Computed values

Calculations on the Hf-Mn-Au compound HfMnAu4 [No. 123] with LDA yield a net magnetization of 0.7 Bohr magnetons per atom.

Calculations on Al2STe2 [No. 44] with PBEsol yield a mean atomic volume of 28 Å³/atom.

With LDA, we obtain for the La-Pt-Ni-Sn compound LaPtNiSn [No. 160] a formation enthalpy of -0.7 eV/atom.

Calculations on LiHTe [No. 11] with r²SCAN50+SOC (remark: doubtful: it relaxed to a cell whose proportions differ from the given one's by over 8%) yield a theoretical direct band gap of 4.976 eV.

Calculations on the Ti-Nb-Pd compound TiNbPd4 [No. 65] with r²SCAN+SOC (remark: doubtful: it includes the strain energy of another functional's geometry) yield a NbPd2–TiPd2 mixing energy (I4/mmm endmembers as reference) of -15.38 meV per atom.

With PET-OMAD-S (machine-learned potential), we obtain for the Ba-Rh-Sn compound BaRh2Sn [No. 166] (uniaxially strained by -0.75% along [0001]) (remark: without LO-TO splitting) a highest optical phonon frequency at Γ of 217 cm^-1.

Calculations on the rubidium iridium sulfide RbIrS2 [No. 160] with HSE06 yield an a of 3.702 Å, a lattice parameter c of 21.32 Å, a D_calc of 6.731 g/cm3, an average nearest-neighbor distance of 2.606 Å and a mean nearest-neighbour (NN) distance of rubidium for a coordination number of 16 of 3.599 Å.

With optB88-vdW, we obtain for Cd2OTe [No. 122] a density of states N(E) averaged over approximately EF ± 0.2 eV of 0.138 states/eV per atom.

With HISS+SOC, we obtain for the Cu-Ni-Ag-In compound CuNiAgIn2 [No. 8] a mean atomic volume of 17 Å³/atom.

Calculations on RuNO2F6 [No. 65] (pressurized to 4.5 GPa) with HSE06+D3(BJ) yield a lowest ω_opt(Γ) (< 0 if imaginary) of -30.94 cm^-1.

Calculations on NaTaOCl4 [No. 5] (biaxial ε∥ = -1.6%, (100) plane) with LDA yield an E(ε) − E(0) of 6.537 meV per atom and a half-trace of the in-plane stress tensor (compression negative) of -3.159 GPa.

With r²SCAN+SOC, we obtain for W3VSi2C6 [No. 156] (pressurized to 5 GPa) a density of states N(E) averaged over approximately EF ± 0.4 eV of 0.451 states/eV per atom.

Calculations on the lithium lanthanum telluride LiLaTe2 [No. 166] with r2SCAN yield a theoretical direct band gap of 2.355 eV.

Calculations on the tantalum germanide TaGe [No. 43] with HSE06 yield a mean atomic volume of 18 Å³/atom.

Calculations on SnSi2Ge3 [No. 119] with GFN1-xTB (tight binding) (remark: without LO-TO splitting) yield a highest optical phonon frequency at Γ of 341 cm^-1.

With PBEsol, we obtain for the calcium silver germanide CaAg2Ge2 [No. 139] (ε = +2% along [110], all other strain components zero) (remark: without LO-TO splitting) a highest optical phonon frequency at Γ of 251 cm^-1.